Computed values

Compound & Space group & Theory & Result \\
\hline
NbSiSeBr$_{7}$ & C2 & hybrid DFT (HSE06) & computed energy gap 2.31 eV \\
AlSbO$_{3}$ & R$\bar{3}$ & r2SCAN+rVV10 & volumetric mass density 4.71 g/cm3; decomposition energy (negative if stable) 1 meV per atom; cohesive energy (E$_{coh}$) 5.43 eV atom⁻¹ \\